DFT results

At the AM05 level, ordered ZrSi0.5Ge0.5 (Pmn21) (remark: doubtful: it includes the strain energy of another functional's geometry) shows a mixing enthalpy with respect to Pnma ZrSi and Pnma ZrGe of 10.58 meV/atom.